First-principles data

Formula, Space group, Theory, Result
Co2Ni6Cu2H5, P-3m1, PBEsol, density 8.61 g/cm³; energy above competing phases 43 meV/atom; states at Fermi level 0.62 per eV per atom
Ni3HfB2, P6/mmm, r²SCAN, volume 10.3 Å³ per atom
PtTaTe3, P21/c, r²SCAN+rVV10, density 9.75 g/cm³; energy above competing phases 35 meV/atom; cohesive energy 4.83 eV/atom; states at Fermi level 0.27 per eV per atom
ZnScNb2N5, C2/m, r²SCAN, formation energy -1.05 eV per atom